a tetragonal Nb4 Ta1(001) slab (space group No. 87) (d_slab = 4.9 Å) was studied in HSE06, where its theoretical band gap equals 0.00 eV.